Task: estimate the PBE+D3 result for Cd₃S₂Se (C2, monoclinic).
Answer: V/N 23 A^3/atom

Q: What does MACE-MPA-0 (machine-learned potential) give for rock-salt YSe (Fm3̄m, cubic) ((001) in-plane biaxial strain of -2%)?
A: The elastic strain energy is 13.13 meV per atom and the average of the two in-plane principal stresses (tension taken as positive) is -4.611 GPa.

Task: estimate the r2SCAN+D3(BJ)-ATM result for SnGeSi₂O₈ (Pm, monoclinic).
Answer: ΔH_f -2.3 eV/atom

In experiments on Ga0.75Al0.25As (alloy, F-43m), the band gap is 1.81 eV (film, 300 K, direct, reflectivity).
Task: estimate the GW (G₀W₀@PBE) result for Ga₃AlAs₄ (P3m1, trigonal).
Answer: computed VBM–CBM gap 1.4 eV

Task: estimate the r²SCAN result for an isolated sheet of SnPt₂S₂Te₃Se (+2.4% uniaxial strain along the shortest lattice vector, other dimensions fixed) (remark: doubtful).
Answer: electron affinity χ 4.2 eV

Q: What does WC give for SnCdS₂ (P4/mmm, tetragonal)?
A: The N(E) within ~0.2 eV of E_F is 0.189 states/eV per atom.

Q: What does LDA give for Nb₃Co₃Ge₂Si (P6̄2m, hexagonal) ((101̄0) in-plane biaxial strain of -3%)?
A: The magnetic moment per atom is 0.0 μ_B/atom.

Q: What does PBE give for cubic pyrochlore Y₂Ge₂O₇ (uniaxially strained by +1.2% along [111])?
A: The electron band mass is 0.31 mₑ.

Q: What does PBE give for HfGe4SiN8 (C2/m)?
A: The hole conductivity effective mass (directional harmonic mean) is 0.404 mₑ.

Q: What does PBEsol give for HfTi₄N₅ (R3̄m, rhombohedral)?
A: The ΔH_f is -1.9 eV/atom.

Q: What does LDA+U give for VFeS2F2 (Pmm2)?
A: The magnetic moment per atom is 1.1 μ_B/atom.

Task: estimate the PBEsol result for BaTe₂ (I4/mcm, tetragonal) ((001) in-plane biaxial strain of +1%).
Answer: strain perpendicular to the (001) plane -0.890 %